crystal; case; theory; remark; change in transition-state energy from the clean surface, with both energies relative to the gas [eV]
the reaction Ru(EtCp)(dmpd)* → Ru(dmpd)* + (EtCp)* on Ru(0001) precovered with 7.5 O per nm²; 1.59 nm² cell, dmpd: 2,4-dimethylpentadienyl; rev-vdW-DF2; "this method missed its lab check on clean surfaces' barriers; DFT didn't follow the whole path; the clean surface's value is doubtful; it binds differently on the clean surface"; 0.63